DFT-HSE06 run on KNbS2 (space group P63/mmc) finished: computed band gap Eg = 1.28 eV
DFT-HSE06 run on zinc-blende LiI (space group F-43m) finished: computed band gap Eg = 5.47 eV; vs lab value: LiI (Fm-3m): band gap = 5.9 eV
DFT-HSE06 run on NaBeN (space group P-6m2) finished: computed band gap Eg = 2.15 eV
DFT-HSE06 run on ThTaN3 (space group Pm-3m) finished: computed band gap Eg = 0.88 eV
DFT-HSE06 run on hexagonal Rb2S2 (rubidium sulfide) (space group P-62m) finished: computed band gap Eg = 2.67 eV
DFT-HSE06 run on hexagonal MgAl2P2 (magnesium aluminum phosphide) (space group P63/mmc) finished: computed band gap Eg = 0.24 eV
DFT-HSE06 run on orthorhombic Li7Ag2As3 (lithium silver arsenide) (space group Imm2) finished: computed band gap Eg = 1.15 eV
r2SCAN+rVV10 run on tetragonal YGaGe (yttrium gallium germanide) (space group I41md) finished: computed band gap Eg = 0.00 eV